DFT results

the (100) OZr2 surface (No. 60) was studied in r2SCAN, where its specific surface energy equals 1.89 J/m².
the (110) GaKTe2 surface (No. 122) was studied in r2SCAN, where its specific surface energy equals 0.22 J/m².
the (130) NPScTi2 surface (No. 63) was studied in r2SCAN, where its specific surface energy equals 1.54 J/m².
the (101) B2Ta2Ti surface (No. 127) was studied in r2SCAN, where its specific surface energy equals 3.39 J/m².
Within r2SCAN, the (10-10) surface of CeRh3B2 (P6/mmm) is found to have a specific surface energy of 2.08 J/m².
The (102) facet of famatinite (Cu3S4Sb) was studied in r2SCAN+rVV10, where its specific surface energy equals 0.48 J/m².
Within r2SCAN, the (101) AsCuMg surface (No. 62) is found to have a specific surface energy of 0.80 J/m².
Within r2SCAN+rVV10, the (001) Hf3Te2 surface (No. 139) is found to have a specific surface energy of 0.23 J/m².
Within r2SCAN, the (02-1) surface of Ti11O18 (P1) is found to have a specific surface energy of 1.22 J/m².
the (011) GeIn3O6 surface (No. 36) was studied in r2SCAN, where its specific surface energy equals 0.46 J/m².
Within r2SCAN, the (111) Ag2CuO4P surface (No. 1) (remark: may be polar) is found to have a specific surface energy of 0.51 J/m².
the (0001) Ta3Te2 surface (No. 164) was studied in r2SCAN+D4, where its specific surface energy equals 0.16 J/m².
Within r2SCAN, the (100) Pt5TaTi2 surface (No. 72) is found to have a specific surface energy of 2.08 J/m².
the (001) Sr5Tl3 surface (No. 140) was studied in r2SCAN+rVV10, where its specific surface energy equals 0.53 J/m².
the (-111) Ag8Ga7InO16 surface (No. 1) was studied in r2SCAN (remark: may be polar), where its specific surface energy equals 0.90 J/m².
Within r2SCAN, the (221) GeIr2Nb2Si surface (No. 14) is found to have a specific surface energy of 2.17 J/m².
Within r2SCAN, the (100) pyrochlore Ge2In2O7 surface (remark: may be polar) is found to have a specific surface energy of 2.77 J/m².
the (100) double perovskite Ba2MgO6W surface (No. 225) was studied in r2SCAN+rVV10, where its specific surface energy equals 1.52 J/m².
Within r2SCAN, the (11-20) AlCdSbTe surface (No. 160) is found to have a specific surface energy of 0.41 J/m².
Within r2SCAN+rVV10, the (110) surface of Y2BeC2 (I4/mmm) is found to have a specific surface energy of 1.30 J/m².
Within r2SCAN+rVV10, the (110) surface of Ga3Sb(NO2)4(NO3)16 (I-4) (remark: may be polar) is found to have a specific surface energy of 0.32 J/m².
Within r2SCAN, the (001) La17MnO36Sn6 surface (No. 1) is found to have a specific surface energy of 0.57 J/m².
Within r2SCAN+rVV10, the (20-3) surface of La3Pd4Al7 (C2/m) (remark: perhaps lowered by a distortion) is found to have a specific surface energy of 1.30 J/m².
the (0001) CaMg2Pt3 surface (No. 191) was studied in r2SCAN (remark: perhaps lowered by a distortion), where its specific surface energy equals 1.15 J/m².
Within r2SCAN, the (21-31) NbS surface (No. 187) is found to have a specific surface energy of 1.08 J/m².
the (112) Br4CdMg surface (No. 82) was studied in r2SCAN, where its specific surface energy equals 0.15 J/m².
Within r2SCAN, the (110) surface of Y3WO7 (C2221) is found to have a specific surface energy of 1.13 J/m².
Within r2SCAN, the (10-11) surface of Ca6MnN5 (P63/mcm) is found to have a specific surface energy of 1.09 J/m².
Within r2SCAN, the (1-10) Hf3Ni7 surface (No. 2) (no spin) is found to have a specific surface energy of 2.37 J/m².
The (331) surface of WIr7 (Fm-3m) was studied in r2SCAN, where its specific surface energy equals 3.04 J/m².
the (001) Al2CaS4 surface (No. 74) was studied in r2SCAN (remark: may be polar), where its specific surface energy equals 0.89 J/m².
Within r2SCAN, the (211) surface of Lu7Bi8HfO32 (I4) is found to have a specific surface energy of 1.11 J/m².